DFT results

Q: What does r2SCAN+rVV10 give for a surface Al atom (bonded to 3 N, and to Cl of the adsorbate; 1.7 Å below the adsorbate-free surface's top heavy atom) beside reacted SiH2Cl2 (split into ClH2Si (on Al and F) and Cl (on Al)) on AlN(0001) with 75% F coverage relative to the top-layer Al sites (surface coverage 1.00 nm⁻²) (remark: the slab has an unscreened polarization field; other products may be lower)?
A: The shortest bond length Al-N is 1.90 Å, the longest bond length Al-N is 1.92 Å and the bond length Al-Cl (to the adsorbate) is 2.12 Å.